Formula	Case	Method	Remark	Core-level Hf 4f7/2 binding energy (from the vacuum level of the adsorbate-free surface, calibrated to one measured line) [eV]
amorphous HfO₂ surface with F at an areal density of 6.7 atoms/nm²	Hf atom (bonded to 3 N and 5 C, and to F of the surface) of intact adsorbed HfCp(NMe2)3, coverage = 0.84/nm2	PBEsol ΔSCF on r2SCAN+rVV10 geometries	its lab check passed, but had no case like this; one small patch, and a learned potential made the glass; the surface is metastable, as it has a lower form; its calibration, in a metal, may not carry over; less sure for a transition metal in a compound	21.72